Calculated properties

## amorphous InGaZnO$_4$, O atom (bonded to 2 In, 1 Ga and 1 Zn; 2.57 Å from the defect) at an O vacancy with one H 2.7 Å away (charge -1; as H on metal; the missing O was bonded to 1 In and 2 Zn; the metals nearest to the vacant site are Zn at 1.2 Å, Zn at 1.8 Å, In at 2.3 Å, Ga at 2.9 Å and Ga at 2.9 Å)
r²SCAN results
remark: such values missed their lab check; a learned potential made the glass; metals trap two of the electrons, and in HSE06 such forms are almost never as stable as charge +1
¹⁷O quadrupole coupling constant (C_Q): -2.42 MHz
EFG asymmetry parameter η: 0.34

## amorphous Ga$_2$O$_3$, O atom (bonded to 4 Ga at 1.92 to 2.09 Å), defect-free, quenched sample 5
r²SCAN results
remark: such values missed their lab check; a learned potential made the glass
¹⁷O quadrupole coupling constant (C_Q): -1.33 MHz
EFG asymmetry parameter η: 0.67

## In-Zn-O in the amorphous phase (In:Zn at. ratio 1:5), O atom (bonded to 1 In and 3 Zn; 3.95 Å from the defect) at an O vacancy holding two H (charge +2; as one H on metal and a hydroxyl; the missing O was bonded to 4 Zn; nearest metals Zn at 1.9 Å, Zn at 2.0 Å, Zn at 2.2 Å, Zn at 2.4 Å and Zn at 2.7 Å)
LAK on r2SCAN geometries results
remark: such values missed their lab check; a learned potential made the glass
¹⁷O quadrupole coupling constant (C_Q): 2.24 MHz

## a-InGaZnO (In:Ga:Zn = 5:1:6), O atom (bonded to 3 In and 1 Zn at 2.01 to 2.55 Å), defect-free, quenched sample 6
HSE06 on r2SCAN geometries results
remark: such values missed their lab check; a learned potential made the glass
¹⁷O quadrupole coupling constant (C_Q): 1.05 MHz

## a-InGaZnO (In:Ga:Zn = 1:4:1), O atom (bonded to 1 In, 2 Ga and 1 Zn; 3.84 Å from the defect) at an O vacancy (charge +2; the missing O was bonded to 1 Ga and 2 Zn; nearest metals Ga at 2.2 Å, Zn at 2.4 Å, Zn at 2.6 Å, Ga at 3.2 Å and Ga at 3.5 Å)
LAK on r2SCAN geometries results
remark: such values missed their lab check; a learned potential made the glass; includes a lasting rearrangement of the glass
¹⁷O quadrupole coupling constant (C_Q): 2.97 MHz

## a-InGaZnO (In:Ga:Zn = 2:1:2), O atom (bonded to 2 In, 1 Ga and 1 Zn; 2.96 Å from the defect) at interstitial H (charge +1; as a hydroxyl; nearest metals In at 2.5 Å, In at 2.5 Å, In at 2.7 Å, Zn at 3.0 Å and In at 3.3 Å)
HSE06 on r2SCAN geometries results
remark: such values missed their lab check; a learned potential made the glass
¹⁷O quadrupole coupling constant (C_Q): 3.85 MHz

## a-InGaZnO (In:Ga:Zn = 2:1:3), O atom (bonded to 4 Zn; to 1 In and 3 Zn without the defect; 2.17 Å from the defect) at an O vacancy (charge +2; the missing O was bonded to 1 In and 3 Zn; nearest metals Zn at 1.9 Å, Zn at 2.1 Å, In at 2.5 Å, Zn at 2.6 Å and Zn at 3.1 Å)
HSE06 on r2SCAN geometries results
remark: such values missed their lab check; a learned potential made the glass
¹⁷O quadrupole coupling constant (C_Q): 3.32 MHz

## a-InGaZnO (In:Ga:Zn = 2:3:1), O atom (of a hydroxyl; neighbours Ga at 1.95 Å (which has 5 O), In at 2.18 Å (6 O), In at 2.51 Å (5 O); H at 0.982 Å; 0.98 Å from the defect) at interstitial H (charge -1; as a hydroxyl; nearest metals Ga at 2.5 Å, In at 2.6 Å, In at 2.7 Å, In at 3.0 Å and In at 3.2 Å)
LAK on r2SCAN geometries results
remark: such values missed their lab check; a learned potential made the glass; it may ionize in a larger cell; metals trap two of the electrons, and in HSE06 such forms are almost never as stable as charge +1; the sign means little, as η is near 1
¹⁷O quadrupole coupling constant (C_Q): -5.99 MHz
EFG asymmetry parameter η: 0.96

## a-InGaZnO (In:Ga:Zn = 1:3:2), O atom (bonded to 2 Ga and 1 Zn at 1.84 to 2.10 Å), defect-free, quenched sample 8
HSE06 on r2SCAN geometries results
remark: such values missed their lab check; a learned potential made the glass
¹⁷O quadrupole coupling constant (C_Q): 3.51 MHz

## Ga-Zn-O in the amorphous phase (Ga:Zn at. ratio 1:5), O atom (bonded to 1 Ga and 3 Zn; 3.60 Å from the defect) at interstitial H (charge -1; as a hydroxyl; nearest metals Zn at 2.4 Å, Zn at 2.4 Å, Zn at 2.5 Å, Ga at 2.6 Å and Zn at 2.8 Å)
r²SCAN results
remark: such values missed their lab check; a learned potential made the glass; metals trap two of the electrons, and in HSE06 such forms are almost never as stable as charge +1
¹⁷O quadrupole coupling constant (C_Q): 4.36 MHz
EFG asymmetry parameter η: 0.83

## amorphous In-Ga-Zn oxide (In:Ga:Zn = 3:2:1), O atom (bonded to 2 In, 1 Ga and 1 Zn; to 1 In, 1 Ga and 1 Zn without the defect; 3.67 Å from the defect) at interstitial H (charge +1; as a hydroxyl; nearest metals Ga at 2.5 Å, In at 2.7 Å, Zn at 2.8 Å, Ga at 3.1 Å and In at 3.1 Å)
LAK on r2SCAN geometries results
remark: such values missed their lab check; a learned potential made the glass; includes a lasting rearrangement of the glass
¹⁷O quadrupole coupling constant (C_Q): 1.91 MHz

## In-Zn-O in the amorphous phase (In:Zn at. ratio 5:1), O atom (bonded to 3 In and 1 Zn at 2.10 to 2.20 Å), defect-free, quenched sample 6
HSE06 on r2SCAN geometries results
remark: such values missed their lab check; a learned potential made the glass; the sign means little, as η is near 1
¹⁷O quadrupole coupling constant (C_Q): 1.30 MHz